Simulation summary

Ti-site co-substituted CaTiO3 perovskite (1 In + 1 Ta, 8-f.u. cell), lowest arrangement found, stress-free, space group P1, pseudocubic axes a ≤ b ≤ c, single domain at 0 K and fixed strain; PBEsol (remark: the same calculation in r2SCAN+rVV10 missed its lab check; the cell is polar, so this may be a frozen ferroelectric's response; r2SCAN+rVV10 overestimates undoped CaTiO3's permittivity); smallest eigenvalue of the static dielectric tensor: 80.5; second-largest eigenvalue of the total (electronic + ionic) dielectric tensor: 92.0; maximum principal static relative permittivity: 180